Simulation summary

Zr4Pt2NiPd [Pm] by rev-vdW-DF2 → density of states within about 0.2 eV of the Fermi level 0.795 states/eV per atom
Li2Al [Cmcm], in the Ti2Al lattice by hybrid DFT (HSE06) (remark: doubtful: a control may not isolate what it is meant to, or may not be quite as described) → density of states within about 0.2 eV of the Fermi level 0.279 states/eV per atom
GePS [C2/m] by DFT (r2SCAN) → density of states within about 0.2 eV of the Fermi level 0.288 states/eV per atom
Cu5AgSe [P4/mmm] by hybrid DFT (HSE06) → density of states within about 0.2 eV of the Fermi level 0.207 states/eV per atom
VNi2Al [P4/mmm], +2% biaxial strain in (001), no Poisson relaxation by HISS → density of states within about 0.2 eV of the Fermi level 0.502 states/eV per atom, mean Fermi velocity 4.204 10⁵ m/s, energy relative to the unstrained cell 12.64 meV/atom, mean in-plane stress, positive in tension 8.283 GPa
CsCd4Bi3 [P4/mmm] by TASK (remark: doubtful) → density of states within about 0.2 eV of the Fermi level 0.096 states/eV per atom
Co2CuAl4 [R-3m] by DFT (r2SCAN) → density of states within about 0.2 eV of the Fermi level 0.307 states/eV per atom
CoB [I41/amd], -0.5% biaxial strain in the (001) plane by DFT (PBEsol) (remark: doubtful: the average over energy may be far from the value at the Fermi level itself, and can even change the other way) → density of states within about 0.2 eV of the Fermi level 0.709 states/eV per atom
MgScRhPt [F-43m] by LAK → density of states within about 0.2 eV of the Fermi level 0.454 states/eV per atom, mean Fermi velocity 4.097 10⁵ m/s
CaRhFeAsP [Imm2], +2.25% shear deformation between [010] and [001] by DFT (LDA) (remark: doubtful: it relaxed to a cell whose proportions differ from the given one's by over 8%) → density of states within about 0.2 eV of the Fermi level 0.475 states/eV per atom, energy relative to the unstrained cell 1.610 meV/atom, shear stress 1.503 GPa
rock salt HfN, under uniaxial strain of +2.4% in the [111] direction by DFT (PBEsol) → density of states within about 0.2 eV of the Fermi level 0.303 states/eV per atom, mean Fermi velocity 10.62 10⁵ m/s, energy relative to the unstrained cell 6.305 meV/atom, uniaxial stress, positive in tension 7.771 GPa
Ba4SiGe3 [Cm] by DFT (PBEsol) → density of states within about 0.2 eV of the Fermi level 0.354 states/eV per atom, shear modulus (Hill average) 18.96 GPa, Young's modulus (Hill average) 47.90 GPa, Poisson's ratio (Hill average) 0.263, longitudinal speed of sound in a polycrystal 3.338 km/s, transverse speed of sound in a polycrystal 1.892 km/s
Rh2Pd2SbAs [P4mm], under uniaxial strain of +1% in the [110] direction by hybrid DFT (HSE06) → density of states within about 0.2 eV of the Fermi level 0.124 states/eV per atom
WAs2 [Cmc21], uniaxially strained by -1.5% along [001], zero transverse strain by hybrid DFT (HSE06) → density of states within about 0.2 eV of the Fermi level 0.118 states/eV per atom
K2NiH4 [I4/mmm] by DFT (PBEsol) → density of states within about 0.2 eV of the Fermi level 0.187 states/eV per atom
Sc4GeTe3 [Pm-3m] by hybrid DFT (HSE06) (remark: doubtful) → density of states within about 0.2 eV of the Fermi level 0.307 states/eV per atom